Simulation summary

## Sr2ZnCd3Sn2Si2 (space group C2), on the lattice of Sr2ZnCd3Ge2Si2
HSE06 hybrid DFT results
near-Fermi-level density of states (DOS, window half-width ≈ 0.2 eV): 0.166 states/eV per atom

## N3Y2Zr (space group I4/mmm, #139)
r2SCAN meta-GGA results
near-Fermi-level density of states (DOS, window half-width ≈ 0.2 eV): 0.183 states/eV per atom